DFT results

Ir(111) on Hf-ended SrHfO3(010) (orthorhombic perovskite structure); r2SCAN+rVV10; interfacial distance: 2.15 Å
CuZn(110) on top of ZrO2(101) (tetragonal zirconia structure); r2SCAN+rVV10; interfacial distance: 2.27 Å
Cu(001) on top of CuAlO2(01−12) (delafossite structure); r2SCAN+rVV10; interfacial distance: 1.70 Å
Ir(111) on top of Ca-terminated CaZrO3(010) (orthorhombic perovskite structure); r2SCAN+rVV10; interfacial distance: 2.28 Å
Pd(001) on top of HfO2(110) (polar orthorhombic hafnia structure); r2SCAN+rVV10; interfacial distance: 2.08 Å
Tl(0001) on top of ZrSiO4(100) (zircon structure); r2SCAN+rVV10; interfacial distance: 2.30 Å
Be(0001) on top of ZrO2(110) (polar orthorhombic hafnia structure); r2SCAN+rVV10; interfacial distance: 1.50 Å
Rh(111) on HfO2(210) (polar orthorhombic hafnia structure); r2SCAN+rVV10; interfacial distance: 1.86 Å
Ta(110) on AlN(10−10) (wurtzite structure); r2SCAN+rVV10; interfacial distance: 2.20 Å
Ni(001) on Ta2O5(100) (B-type pentoxide structure); r2SCAN+rVV10; interfacial distance: 1.66 Å
La(111) on Mo2N(101) (anti-anatase structure); r2SCAN+rVV10; interfacial distance: 1.47 Å
Pt(001) on top of LiYF4(101) (scheelite structure); r2SCAN+rVV10; interfacial distance: 2.08 Å
Ag(111) on LiTaO3(10−10) (lithium niobate structure); r2SCAN+rVV10; interfacial distance: 2.08 Å
Al(111) on top of SrO-terminated SrTiO3(001) (cubic perovskite structure); r2SCAN+rVV10; interfacial distance: 2.43 Å
Sn(100) on top of Sr2TiO4(001) (K2NiF4 structure); r2SCAN+rVV10; interfacial distance: 2.91 Å
Co(0001) on top of ZrO2(110) (polar orthorhombic hafnia structure); r2SCAN+rVV10; interfacial distance: 1.86 Å